Calculated properties

According to r²SCAN+rVV10, a neutral In vacancy in YInAl2N4 (I-4) (40-atom cell, from the pure elements) has an E_form of 5.5 eV.

At the DFT-HSE06 level, the (100) surface of tetragonal CaSbSr (I4/mmm, tetragonal) (t_film = 9.7 Å) shows an ionization energy of 2.7 eV.

At the r²SCAN+SOC level, a neutral Ge vacancy in a sheet of GeS (32-atom cell) shows a calculated widest DOS gap near the Fermi level E_F of 1.237 eV and a calculated energy gap between occupied and unoccupied states of 1.237 eV.

At the WC level, an Au-on-Zr substitution in monoclinic O2Zr (P21/c, monoclinic) (1 of 8 replaced) shows a net spin magnetic moment per cell of 1 μB and a largest atomic spin magnetic moment of 0.318 μB.

At the DFT-r2SCAN level, a neutral Ta vacancy defect (8-fold site) in tetragonal CrTa8 (I4/mmm, tetragonal) (Ta-rich limit, 27-atom supercell) shows an E_form of 2.9 eV.

According to DFT (LDA), a Cd-on-Mg substitution in tetragonal Ca2Cu4Mg (I4/mcm, tetragonal) (1 of 4 replaced) (remark: doubtful: it includes the strain energy of another functional's geometry) has a ΔE_sub of 0.1 eV.

At the B1WC level, monoclinic Bi2Sb2Se3Te3 (C2/m, monoclinic) shows a calculated widest DOS gap near the Fermi level E_F of 0.736 eV and a calculated energy gap between occupied and unoccupied states of 0.736 eV.

At the DFT-r2SCAN level, the (010) surface of monoclinic Cd2Hg3STe4 (Cm, monoclinic) (t_film = 9.0 Å) shows an ionization energy of 5.4 eV.

According to DFT-HSE06, a neutral O vacancy defect (next to 2 Ga and 1 Sb) in orthorhombic Ga2MnO8Sb (Cmmm, orthorhombic) (24 atoms per supercell) has a net spin magnetic moment per cell of 6 μB and a largest atomic spin magnetic moment of 2.758 μB.

According to DFT-HSE06, the (100) surface of tetragonal Ba2CrFO3 (P4/nmm, tetragonal) (t_film = 5.9 Å) has an E_surf of 0.9 J m⁻².

According to DFT-r2SCAN, the (001) surface of tetragonal Ba2MnO4 (I4/mmm, tetragonal) (t_film = 13.1 Å) (remark: not the ground state) has a work function of 2.9 eV.

According to DFT-HSE06, the (100) surface of tetragonal Ag2BBaSe4 (I-42m, tetragonal) (t_film = 13.6 Å) has a density of states N(E) averaged over approximately E_F ± 0.2 eV of 0.295 states/eV per atom.

According to r²SCAN+SOC, Bi substituting for Sn in Ta3Sn (Pm-3n) (12.5% Bi) has a density of states N(E) averaged over approximately E_F ± 0.4 eV of 0.906 states/eV per atom.

At the DFT-PBEsol level, the (100) surface of tetragonal Cd2SeTe (P4/nmm, tetragonal) (t_film = 6.2 Å) (remark: doubtful) shows a density of states N(E) averaged over approximately E_F ± 0.2 eV of 0.366 states/eV per atom.

At the DFT-PBEsol level, a neutral Ca vacancy defect (site 3 of 3) in tetragonal BaCa6Mg2 (P4/mmm, tetragonal) (36-atom host supercell, chemical potentials taken from the elemental phases) shows an E_form of 1.1 eV.

At the DFT-r2SCAN level, a neutral Pd antisite on the Pt site in tetragonal Al4Ca2Pd3Pt (P-4m2, tetragonal) (40-atom host supercell, chemical potentials taken from the elemental phases) shows an E_form of 0.6 eV.

According to MACE-MPA-0 (machine-learned potential), tetragonal AgB2CuSe4 (I-4, tetragonal) has an incompressibility of 81 GPa.

At the SevenNet-0 (machine-learned potential) level, Cu2CoIrS4 (Pm) shows an incompressibility of 93 GPa.

At the r²SCAN+SOC level, the (100) surface of TiPtPdAu (I-4m2) (7.9 Å film) (remark: doubtful: it includes the strain energy of another functional's geometry) shows an E_surf of 2.1 J m⁻².

At the DFT-PBEsol level, the (010) surface of orthorhombic Br5P (Pbcm, orthorhombic) (t_film = 8.8 Å) shows an E_surf of 0.0 J m⁻².

At the DD-r²SCANH level, Bi3TaO7 (C2221) shows a calculated widest DOS gap near the Fermi level E_F of 3.794 eV and a calculated energy gap between occupied and unoccupied states of 3.794 eV.

At the DFT-r2SCAN level, a neutral Au interstitial in CaPd3Au (Imma) (30-atom cell) shows a largest atomic shift in the host crystal of 1.730 angstrom.

At the DFT-r2SCAN level, a neutral Ca antisite on the Pt site (4-fold site) in tetragonal Al4Ca2CuPt3 (P-4m2, tetragonal) (30 atoms per supercell) shows a density of states N(E) averaged over approximately E_F ± 0.4 eV of 0.466 states/eV per atom.

According to MACE-MPA-0 (machine-learned potential), a Mn-on-Fe substitution in tetragonal CFeLaN (P4/nmm, tetragonal) (1 of 8 replaced) has a ΔE_sub of 0.2 eV.

At the DFT-PBEsol level, a neutral Pd vacancy defect in rhombohedral CaCuGaPd (R3m, rhombohedral) (32 atoms per supercell) shows a density of states N(E) averaged over approximately E_F ± 0.4 eV of 0.455 states/eV per atom.

According to DFT-HSE06, a F-on-O substitution in scrutinyite (O2Pb) (1 of 16 replaced) has a calculated energy gap between occupied and unoccupied states of 0.000 eV.

At the v2-sregTM level, the (110) surface of monoclinic Br6K2Ru (C2/m, monoclinic) (t_film = 11.7 Å) shows a net magnetization of 0.2 μB/atom.

At the DFT-PBEsol level, a neutral H interstitial defect in rhombohedral Ag3O4P (R3c, rhombohedral) (32-atom host supercell, chemical potentials taken from the elemental phases) shows an E_form of 0.1 eV.

According to DFT-PBEsol, tetragonal Fe2MnNi12Pt (I4/mmm, tetragonal) has a density of states N(E) averaged over approximately E_F ± 0.4 eV of 1.032 states/eV per atom, a spin polarization near E_F of -37.11 % and a largest atomic spin magnetic moment of 3.376 μB.

According to DFT-PBEsol, the (010) surface of triclinic AsAuTe (P-1, triclinic) (t_film = 10.7 Å) has a density of states N(E) averaged over approximately E_F ± 0.2 eV of 0.325 states/eV per atom.

At the N12-SX level, Nb2O3 (R-3) shows a calculated direct gap E_g,dir of 0.830 eV.

At the r²SCAN+SOC level, a Sn-on-Pt substitution in cubic Bi2Pt3Se2 (I213, cubic) (1 of 12 replaced) shows a density of states N(E) averaged over approximately E_F ± 0.4 eV of 0.343 states/eV per atom.